First-principles data

Compound & Case & Method & Remark & E$_{seg}$,min (from a substitutional site in bulk HfO$_2$, negative if bound) [eV] \\
\hline
Al substitution for Hf at the (-111) twin boundary in m-HfO$_2$ & charge state -1, one solute atom per 1.32 nm² & DD-PBE0 & not checked against measurements; no finite-size charge correction; the two grains differ in potential & -0.64 \\